Computed values

Formula  Case  Method  Remark  Zero-point energy correction to the activation barrier, relative to the adsorbed state [eV]
Si(100)-(2×1), with one Cl on each dimer atom  etch step (*Ge)2(*SiCl)SiCl + Cl(g) → (*Ge)(*SiCl)SiCl2 + *Ge• (Cl• breaking the Si-Ge back bond, from the Si side; Ge in place of two of the site's Si neighbours), 1.18 nm² cell  r²SCAN+rVV10  the saddle covers only part of the step; the saddle may be that of another motion  0.00